DFT results

Rb5SiO4(OH) (space group C2/m); r2SCAN meta-GGA; electron Fröhlich parameter αe: 3.63; electron-polaron binding energy Eb: 140 meV; electron polaron effective mass: 1.1 m_e; average ħω_LO: 37 meV
Sc2Zr5O13 (space group R3), at 300 K; r2SCAN meta-GGA; cubic-to-harmonic force ratio in percent at classical thermal displacements: 12; percentage of the inverse lifetime of heat-carrying phonons due to four-phonon collisions: 8; percentage of lattice thermal conductivity from wave-like tunnelling: 59